| Crystal | Case | Functional | Remark | Result |
|---|---|---|---|---|
| 4H-SiC (space group P6₃mc) in which As replaces 6.25% of the C atoms (3.0×10²¹ cm⁻³) | periodically repeated neutral dopants, h site coordinated by 4 Si, r2SCAN lattice constants of the pristine host, site symmetry 3m, no SOC | DFT (r2SCAN) | not checked against measurements; another form is close in energy, and other methods may prefer it; its carriers are neither clearly free nor bound; the valence band edge is ill-defined | calculated mean energy of the second-lowest impurity band in the gap (above the valence band edge) 2.17 eV; calculated bottom of the second-lowest impurity band in the gap (above the valence band edge) 1.08 eV; calculated top of the second-lowest impurity band in the gap (above the valence band edge) 2.73 eV; filling of the second-lowest impurity band in the gap 50 %; share on As of the second-lowest impurity band in the gap 9 %; share on As's neighbors of the second-lowest impurity band in the gap 32 % |
| ZnO (P63mc) with Se on 6.25% of the O sites (2.6×10²¹ cm⁻³) | periodic array of neutral dopants, at the undoped r2SCAN lattice, no spin-orbit coupling | HSE06 on r²SCAN geometries | not checked against measurements; the valence band edge is ill-defined | calculated mean energy of the second-lowest impurity band in the gap (above the valence band edge) 0.65 eV; calculated bottom of the second-lowest impurity band in the gap (above the valence band edge) 0.23 eV; calculated top of the second-lowest impurity band in the gap (above the valence band edge) 0.96 eV; filling of the second-lowest impurity band in the gap 100 %; share on Se of the second-lowest impurity band in the gap 37 %; share on Se's neighbors of the second-lowest impurity band in the gap 22 % |
| 4H-SiC (space group P6₃mc) in which In replaces 6.25% of the C atoms (3.0×10²¹ cm⁻³) | periodically repeated neutral dopants, h site coordinated by 4 Si, r2SCAN lattice constants of the pristine host, site symmetry 3m, no SOC | DFT (r2SCAN) | not checked against measurements; another form is close in energy, and other methods may prefer it | calculated mean energy of the second-lowest impurity band in the gap (above the valence band edge) 1.70 eV; calculated bottom of the second-lowest impurity band in the gap (above the valence band edge) 1.28 eV; calculated top of the second-lowest impurity band in the gap (above the valence band edge) 2.01 eV; filling of the second-lowest impurity band in the gap 100 %; share on In of the second-lowest impurity band in the gap 32 %; share on In's neighbors of the second-lowest impurity band in the gap 25 % |
| 3C-SiC (F-43m) with Sn on 6.25% of the C sites (3.0×10²¹ cm⁻³) | periodic array of neutral dopants, at the undoped r2SCAN lattice, no spin-orbit coupling | TASK on r²SCAN geometries | not checked against measurements; the doped cell is a semimetal; the valence band edge is ill-defined | calculated mean energy of the second-lowest impurity band in the gap (above the valence band edge) 0.89 eV; calculated bottom of the second-lowest impurity band in the gap (above the valence band edge) 0.53 eV; calculated top of the second-lowest impurity band in the gap (above the valence band edge) 1.31 eV; filling of the second-lowest impurity band in the gap 100 %; share on Sn of the second-lowest impurity band in the gap 33 %; share on Sn's neighbors of the second-lowest impurity band in the gap 19 % |
| 4H-SiC (space group P6₃mc) in which Sb replaces 2.78% of the C atoms (1.3×10²¹ cm⁻³) | periodically repeated neutral dopants, h site coordinated by 4 Si, r2SCAN lattice constants of the pristine host, site symmetry 3m, no SOC | TASK on r²SCAN geometries | not checked against measurements; another form is close in energy, and other methods may prefer it; the valence band edge is ill-defined | calculated mean energy of the second-lowest impurity band in the gap (above the valence band edge) 0.42 eV; calculated bottom of the second-lowest impurity band in the gap (above the valence band edge) 0.030 eV; calculated top of the second-lowest impurity band in the gap (above the valence band edge) 0.70 eV; filling of the second-lowest impurity band in the gap 100 %; share on Sb of the second-lowest impurity band in the gap 33 %; share on Sb's neighbors of the second-lowest impurity band in the gap 12 % |